DFT results

1. solid Cu2(C14H25N2O)2 (C14H25N2O has SMILES COC(=NC1CCCCC1)[N-]C1CCCCC1), molecular crystal, sp. gr. P21/c, Z(primitive) = 2: rev-vdW-DF2 d_avg(Cu–N) 1.877 Å, mean bridged Cu-Cu distance 2.454 Å, shortest H···H contact between neighboring molecules 2.08 Å, smallest intermolecular C–H separation 2.78 Å, smallest intermolecular O–H separation 2.56 Å, smallest intermolecular Cu–C separation 3.86 Å